ωB97M-V//ωB97X-D3(BJ) predicts that the gas-phase ion-pair formation e⁻ + SiF3(NHtBu) → SiF2(NHtBu)⁺ + F⁻ + e⁻ (remark: not checked against measurements) has an Eth (thermochemical, 0 K) of 10.64 eV.

r2SCAN with HSE06 band edges gives a H_i center in rhombohedral barium titanium oxide (at the chemical-potential limit giving the lowest formation energy, Δμ(H) = -0.71 eV (elemental reference)) (remark: a lower state may be missing; not checked against measurements) a defect formation energy of the +1 charge state for EF at the valence band edge of -1.52 eV, a defect formation energy of the -1 charge state for EF at the valence band edge of 6.58 eV and a defect formation energy at mid-gap of 0.46 eV.

PBEsol ΔSCF on r2SCAN+rVV10 geometries predicts that a C atom (bonded to H, 2 C and Hf; C-C 1.41 to 1.42 Å, C-Hf 2.53 Å; one of 5 alike) of intact adsorbed HfCp2Me2 on bare Mo(110) (coverage 0.89 per nm²) (remark: not checked against measurements; partly dissociated, with a bond stretched by over 18%; at best metastable, as a reacted form is lower) has a core-level C 1s binding-energy shift (relative to C bonded to H, 2 C and Hf in gaseous HfCp2Me2, after adding the adsorbate-free surface's work function) of -0.50 eV.

r2SCAN+rVV10 predicts that the reaction Ru(EtCp)2 → Ru(EtCp)* + EtCp* (Ru(EtCp)2 = bis(ethylcyclopentadienyl)ruthenium) on clean ruthenium (0001) surface (surface cell area 1.01 nm²) (remark: a structure isn't fully relaxed) has a lower bound on the saddle-point imaginary frequency of 85 cm^-1.